Compound	Case	Functional	Remark	Core-level Zr 3d5/2 binding-energy shift (relative to the substrate's own line) [eV]	Initial-state part of the Zr 3d5/2 shift (relative to the substrate's own line) [eV]	Final-state (screening) part of the Zr 3d5/2 shift (relative to the substrate's own line) [eV]
hydroxylated monoclinic ZrO2(-111), with 4.5 bridging OH per nm²	surface Zr atom (bonded to 6 O, and to O of the adsorbate; 1.3 Å below the adsorbate-free surface's top heavy atom) beside the adsorbed product of the step O-Zr(NMe2)3* + H2O → O-Zr(NMe2)2(OH)* + HNMe2 (earlier: Zr(NMe2)4 binds at O-H and loses NMe2 as HNMe2), coverage 0.75 per nm²	r2SCAN ΔSCF on r2SCAN+rVV10 geometries	its lab check passed, but had no case like this; the product may have lower forms; less sure for a transition metal in a compound	0.28	0.18	0.10